Simulation summary

Calculations on SiH2OC(CH3)(CHC(CH3)(O)) adsorbed on Ir(100) with rev-vdW-DF2 yield a length of the longest Si-H bond within the adsorbed species of 1.50 Å.
With rev-vdW-DF2, we obtain for Si3H8 adsorbed on an IrSi(011) slab (axes b < a < c), Si-terminated and precovered with 8.9 Cl per nm² (A = 1.57 nm²) a length of the longest Si-H bond within the adsorbed species of 1.50 Å and a Si–Si bond length in the adsorbate of 2.35 Å.
With rev-vdW-DF2, we obtain for Si2H6 adsorbed on Si-terminated tetragonal WSi2(112) precovered with 6.4 Br per nm² (1.24 nm² cell) (remark: the surface itself rearranges; the layer has a lower arrangement that the search missed) a length of the longest Si-H bond within the adsorbed species of 1.50 Å and a Si–Si bond length in the adsorbate of 2.35 Å.
With rev-vdW-DF2, we obtain for a Si3H8 adsorbate on Si-terminated NbSi2(10-12) bearing 5.2 I atoms nm⁻² (A = 1.53 nm²) (remark: an adsorbed state may be short-lived) a length of the longest Si-H bond within the adsorbed species of 1.50 Å and a Si–Si bond length in the adsorbate of 2.35 Å.
Calculations on SiH4 adsorbed on a PtSi(011) slab (axes b < a < c), Si-terminated and precovered with 17.7 Pt per nm² (A = 1.58 nm²) with rev-vdW-DF2 (remark: an adsorbed state may be short-lived; it may split as it lands) yield a length of the longest Si-H bond within the adsorbed species of 1.52 Å.